First-principles data

We ran hybrid DFT (HSE06) on BaPdO3 (P63/mmc, no. 194) and found that its volume is 14.8 Å³/atom.
We ran DFT (PBEsol) on CdSr2RhO5 (Immm, no. 71) (-1.5% equibiaxial strain in (001)) and found that its volume is 13.7 Å³/atom.
When La3In2Ga (P-3m1, no. 164) (+0.8% equibiaxial strain in (11-20)) is calculated with r2SCAN+rVV10, the volume is 29.4 Å³/atom.
We ran DFT (PBEsol) on La2Hg6SiGe (Amm2, no. 38) and found that its volume is 23.3 Å³/atom.